Calculations on SrAlSiN3 [Cc] with PBEsol, at the ground state's structure yield a Ce(III) 5d level depth below E_C (est.) of 1.34 eV. Calculations on calcium silicon nitride [P2_12_12_1] with PBEsol, at the ground state's structure yield a Ce(III) 5d level depth below E_C (est.) of 1.50 eV. Calculations on SrAlH4I [P-1] with PBEsol ΔSCF estimate yield a Ce(III) 5d level depth below E_C (est.) of 1.75 eV.